First-principles data

low-density non-crystalline InGaZnO4 (mass density 5.53 g/cm³), In atom (bonded to 5 O; 3.54 Å from the defect) at an O vacancy holding one H (charge -1; as H on metal; the missing O was bonded to 1 In and 2 Ga; nearest metals Ga at 1.6 Å, In at 2.1 Å, Ga at 2.5 Å, Zn at 3.4 Å and In at 3.5 Å) / r2SCAN meta-GGA (remark: such values missed their lab check, which had only other elements; a learned potential made the glass; metals trap two of the electrons, and in HSE06 such forms are almost never as stable as charge +1; includes a lasting rearrangement of the glass) / quadrupole coupling C_Q of ¹¹⁵In -138 MHz / field-gradient asymmetry η 0.47